HSE run on oxygen interstitial defect in a-In-Ga-O, In/Ga = 1/1, at a site where it rests at charge 0 as a peroxide ion, with O bonded to Ga at 1.90 Å, In at 2.43 Å, and O bonded to In at 2.12 Å, In at 2.14 Å (remark: a learned potential made the glass; not checked against measurements, and a related check on crystals missed; a single hole may be bound too weakly; one site in one model) finished: effective U of the defect = -0.73 eV
r²SCAN run on single Si vacancy in the near-interface region of Si₄O₅N₂ on (001)-oriented Si, 8.9 Å into the Si from interface 2, at a site bonded to 4 Si (remark: one site in one model; a nearby site is lower; a lower state of another sort isn't counted; the defect moves or rebonds away from this site; the same calculation in HSE06 missed its lab check) finished: effective correlation energy U (negative for negative-U behavior), charge state -2 = 0.59 eV
DD-PBE0 run on O interstitial in amorphous In-Ga-Zn-O (In:Ga:Zn = 1:4:1), at a site where it rests at charge 0 as a peroxide ion, with O bonded to Ga at 1.91 Å, Zn at 1.94 Å, and O bonded to Ga at 1.86 Å, In at 2.26 Å (remark: a learned potential made the glass; not checked against measurements, and a related check on crystals missed; a single hole may be bound too weakly; one site in one model; includes a lasting rearrangement of the glass) finished: effective U of the defect = -1.08 eV
r²SCAN run on silicon dangling bond back-bonded to three oxygen atoms near the interface of SiO₂ with Si₀.₇₅Ge₀.₂₅(110) coherently strained to Si, 4.3 Å into the amorphous SiO2 from interface 2 (remark: one site in one model; a lower electronic state wasn't relaxed; the same calculation in HSE06 missed its lab check) finished: effective correlation energy U (negative for negative-U behavior), charge state 0 = 1.06 eV